Computed values

* SiOCH, modeled as methylated amorphous SiO₂ with 2.8 Si-CH₃ and 1.4 OH per nm², reaction Ru(PhEt)(Et-chd) → Ru(PhEt)* + Et-chd (Ru(PhEt)(Et-chd) = (1-ethyl-1,4-cyclohexadiene)(ethylbenzene)ruthenium) at a full inhibitor layer of bis(dimethylamino)dimethylsilane (bound by SiMe2(NMe2)2 + H* → SiC4H12N* + C2H7N; 0.7 per nm²), 1.45 nm² supercell, gas pressure 10 Pa: transition-state theory on HSE06-D3(BJ)//r²SCAN+rVV10 (remark: not checked against measurements; a spectator ligand has slipped on or left its metal; no saddle was found; one patch of a glass that a learned potential made; the products lie above the transition state; the slab may have a lower form; with estimated vibrations) log10 of the site-normalized net reaction rate in s⁻¹ at 150 °C, with competing channels neglected -37.0, log10 of the site-normalized net reaction rate in s⁻¹ at 250 °C, with competing channels neglected -29.9, log10 of the site-normalized net reaction rate in s⁻¹ at 350 °C, with competing channels neglected -25.1
* gaseous Co(CO)2(NO)(PH3), name: dicarbonyl(nitrosyl)(phosphine)cobalt: ωB97M-V//ωB97X-D3(BJ) (remark: not checked against measurements; the double hybrid and the other functionals disagree; spin-contaminated) electron affinity (vertical) 0.24 eV
* InGaZnO₄ in the amorphous phase, O atom (bonded to 1 In and 2 Ga; to 2 In and 2 Ga without the defect; 2.00 Å from the defect) at an O vacancy holding one H (charge +1; as H on metal; the missing O was bonded to 1 In, 1 Ga and 1 Zn; nearest metals In at 1.9 Å, Ga at 2.3 Å, Zn at 2.4 Å, In at 2.8 Å and In at 3.4 Å): r2SCAN (remark: such values missed their lab check; a learned potential made the glass) ¹⁷O quadrupole coupling constant (C_Q) 5.08 MHz, EFG asymmetry parameter η 0.33
* β-Ga₂O₃ (C2/m, #12), Ge–H complex (Ge_{Ga}–Hᵢ), ground-state structure at each charge state q: DD-r²SCAN (remark: not checked against measurements) lowest principal value of the force dipole tensor at defect charge q = 0 (positive when it dilates the crystal) -1.0 eV, middle principal value of the elastic dipole tensor Pij at q = 0 (positive = expands the crystal) 5.4 eV, highest principal component of the elastic dipole tensor, P_max (charge state 0, positive for expansion of the host) 7.7 eV
* [-111] symmetric tilt Σ13(431) boundary of fcc Rh: r²SCAN + Landauer transport (remark: this method missed its lab check; may not be converged) resistance–area product (RA) 0.420 fΩ m², mean electron reflectivity 49.3 %, areal Landauer conductance 1.173 ×10¹⁵ S/m²
* bare Mo(110), reaction iPrOH → C3H7O* + H* (by C-H scission; iPrOH = isopropanol), 1.12 nm² cell, gas at 10 Pa: transition-state theory on r²SCAN+rVV10 (remark: this method missed its lab check on sticking probabilities; with estimated vibrations) lg(A/s⁻¹) for the forward reaction of the adsorbed reactant, T = 250 °C 13.0, lg(k/s⁻¹) for the reaction starting from the adsorbed state, 250 °C 7.8
* (100)-(2×1) Si₀.₅Ge₀.₅ with one H on each dimer atom, etch step (*Ge)2(*SiH)GeH + HF(g) → (*Ge)2GeHF + *SiH2 (HF breaking the Ge-Si dimer bond), 1.22 nm² slab cell: HSE06-D3(BJ)//r²SCAN+rVV10 (remark: r2SCAN+rVV10 missed its lab check on barriers; one random arrangement of the alloy) intrinsic activation energy (relative to the adsorbed reactant) 1.57 eV, energy of the transition state relative to the isolated reactants 1.43 eV, reverse activation energy 1.78 eV, overall barrier (largest rise from any state to a later one) 1.57 eV
* AlCo (Pm-3m, #221), antiphase boundary with (110) as its boundary plane, 1/2[1-11] shift plus lateral slip off the ideal position, compressed 3% perpendicular to the plane, including work done against that constant load: r2SCAN (remark: rough) dilatation normal to the fault plane 0.16 Å
* Hf_Zr at the 180° domain wall on (100) in polar orthorhombic Hf₀.₅Zr₀.₅O₂ (space group Pca2_1), tetragonal displacement pattern kept, in-register polar layers, alternating cation planes normal to c, defect charge state 0, fractional position (0.5, 0, 0.5) in the nonpolar parent structure, one defect for every 51 Å² of wall: LDA on r²SCAN+rVV10 geometries (remark: not checked against measurements; the fixed cell favours places midway through a step) E_bind (defect–wall, positive when attractive) 0.003 eV
* aqueous [Ru(C3H10N2)(H2O)4]³⁺, octahedral, doublet, ligand bound by 2 amine N; ligand, in any protonation state: 1,3-diaminopropane: ωB97M-V/SMD//B3LYP-D4 with no outer waters ligand amine N–Ru Wiberg bond order 0.51, minimum Ru–water Wiberg bond order 0.28, maximum ruthenium–water bond order (Wiberg) 0.41
* reaction GeH(SiH₃)F-H + F⁻ (Ge-H cleavage, aqueous, SiGe cluster model), 3 added explicit waters, c(etchant) = 1 mol/L, along the associative path: PBE0-D3(BJ)/SMD//B3LYP-D4 (remark: this method missed its lab check) ΔG of the reactant complex vs. separated reactants (25 °C) 34.3 kJ mol⁻¹, G_rel of the 1st TS (Ge–O formation with 2-fold H transfer, 25 °C, separated reactants as reference) 57.3 kJ mol⁻¹, Gibbs free energy of the intermediate (adduct) relative to the separated reactants at 25 °C 35.7 kJ mol⁻¹, Gibbs energy of the second transition state relative to the separated reactants (Ge-F forms, Ge-H breaks and 2 H transfers, 25 °C) 135.0 kJ/mol, ΔG of the product complex vs. separated reactants (25 °C) 6.6 kJ mol⁻¹
* Si(100)-(2×1), with one Cl on each dimer atom, SiHCl3 adsorbed, 1.18 nm² cell: rev-vdW-DF2//r²SCAN+rVV10 (remark: not checked against measurements) energy change on adsorption of the intact molecule (negative if bound) -0.25 eV